- gaseous Ir(EtCp)(cod), name: (1,5-cyclooctadiene)(ethylcyclopentadienyl)iridium: binary-encounter-Bethe (BEB) theory on G0W0 levels//ωB97X-D3(BJ) (remark: not checked against measurements) k_ion (Maxwellian electrons, kBT = 2 eV) 2.8e-15 m³/s, k_ion (Maxwellian electrons, kBT = 3 eV) 1.6e-14 m³/s, k_ion (Maxwellian electrons, kBT = 5 eV) 8.5e-14 m³/s, k_ion (Maxwellian electrons, kBT = 10 eV) 3.8e-13 m³/s
- antimony-doped cubic-phase SrTiO3 (Pm-3m) (Sb on 3.7% of Ti sites, 6.2×10²⁰ Sb atoms per cm³), periodic array of neutral dopants, at the undoped r2SCAN lattice, no spin-orbit coupling: DFT (r2SCAN) (remark: the same calculation in HSE06 missed its lab check; forms that distort the whole host were lower) theoretical electron-induced band gap change in the pristine host (jellium model, equal carrier density) 0.052 eV, optical effective mass of the undoped host with the same number of electrons added in a jellium background 0.717 m₀, unscreened plasma frequency of the undoped host with the same number of electrons in a jellium background 1.09 eV
- initially bare hexagonal La2O3(0001), after adsorbing 11.6 HBr per nm², 1.20 nm² cell: r2SCAN+rVV10 (remark: a rebuilt layer, which a real surface needn't reach) mean net atomic charge (Bader) of added Br with 3 La neighbours -0.73 e, mean bonded Br-La interatomic distance, added Br attached to 3 La 3.169 Å
- a-InGaZnO (In:Ga:Zn = 4:1:1), O atom (bonded to 2 In and 1 Zn at 1.88 to 2.10 Å), defect-free, quenched sample 5: HSE06 on r2SCAN geometries (remark: such values missed their lab check; a learned potential made the glass) C_Q(¹⁷O) 6.39 MHz
- Ba-substituted m-phase Hf0.25Zr0.75O2 (P21/c) with a Ba cation fraction of 3.12% and a compensating O-vacancy fraction of 1.56%, stress-free, one quasi-random Zr24Hf7BaO63 cell: hybrid DFT (HSE06) (remark: not checked against measurements) average ion-clamped dielectric constant ε∞ 4.44
- single Sb atom adsorbed on Mo(100): RPBE (remark: the same calculation in r2SCAN+rVV10 missed its lab check on barriers) lowest hopping diffusion barrier 1.080 eV
- a-SiBCN (8 at.% H, Si28B24N54C8H10 supercell), reaction B-N + CH3OH → B-OCH3 + H-N of one molecule with one B-N bond, at one 1.46 Å bond picked for a low transition state, with the attacked B bonded to 2 N and 1 C, and the leaving N to 1 B and 2 Si at angles of 109° and 114° to the bond: PBE0-D3(BJ) on r2SCAN+rVV10 geometries (remark: the glass is a bond-switching model; this glass's gap and easiest reactions may be those of defects; the attacked bond doesn't fully break) theoretical supercell bandgap at the Γ point in the transition state 4.48 eV, theoretical band gap Eg of the simulation cell (Γ point, product) 4.46 eV
- bare (10-10)-oriented GaN surface, ordered monolayer of the thiol C11H22S (R-SH → RS* + H*, R = undec-10-enyl, H* on a surface anion), 3.04 molecules per nm², 1 per cell: rev-vdW-DF2 (remark: not checked against measurements) reaction energy per molecule relative to the uncoated surface and gas-phase molecules (negative = favorable) -3.55 eV, energy change per unit area on reaction of the gas with the uncoated surface (negative if energy is released) -10.8 eV/nm²
- HfZrO4 (Pc), W on Hf's site next to interstitial H, polar orthorhombic phase, Hf and Zr in alternate (001) planes, charge -2, spin 1/2, about C1 symmetry, nucleus: Zr with 7 O at 2.03 to 2.35 Å, 3.76 Å from the atom with the most spin: r2SCAN on HSE06 geometries (remark: hardly checked against measurements for such a metal; the isotropic part lacks core polarization; in a test radical the isotropic part was over 25% off the all-electron value) anisotropic component (A∥ − A_iso)/2 of the ⁹¹Zr hyperfine tensor -0.66 MHz
- bare NiAl(110), surface Al atom (bonded to 6 Ni and 4 Al, and to O of the adsorbate; 0.1 Å above the adsorbate-free surface's top heavy atom) beside intact adsorbed phenol, coverage 1.08 per nm²: PBEsol ΔSCF on r2SCAN+rVV10 geometries (remark: its lab check passed, but had no case like this; its calibration, in a metal, may not carry over) Al 2p3/2 binding energy (referenced to the Fermi level, calibrated to one measured line) 72.77 eV
- silicon carbodiimide nitride (Si2CN4) (Aea2, no. 41), potassium-for-carbon substitution (K(C)): DFT (r2SCAN) (remark: this charge state isn't settled) closest potassium–carbon distance, charge state +3 2.90 Å, off-center distance of the K dopant, charge state +3 1.72 Å, closest potassium–nitrogen distance, charge state +2 2.74 Å, off-center distance of the K dopant, charge state +2 1.41 Å, closest potassium–nitrogen distance, charge state 0 2.51 Å, off-center distance of the K dopant, charge state 0 2.46 Å
- clean a-Al2O3 slab, surface Al atom (bonded to 4 O, and to O of the adsorbate; 1.1 Å below the adsorbate-free surface's top heavy atom) beside intact adsorbed acetic acid, coverage 0.90 per nm²: r2SCAN ΔSCF on r2SCAN+rVV10 geometries (remark: one small patch, and a learned potential made the glass; at best metastable, as a reacted form is lower) Al 2p3/2 CLS relative to the substrate component 0.38 eV, initial-state component of the Al 2p3/2 binding energy shift with respect to the substrate line 0.24 eV, relaxation contribution to the Al 2p3/2 chemical shift with respect to the substrate peak 0.14 eV